Simulation summary

Q: What does DFT-r2SCAN give for a Ga atom (bonded to 4 O at 1.83 to 1.90 Å) in amorphous phase of InGaZnO4 (270 K/ps quench) (sample 4, generated by quenching, no defect introduced) (remark: such values missed their lab check; a learned potential made the glass)?
A: The C_Q(⁷¹Ga) is 11.9 MHz and the ηQ is 0.47.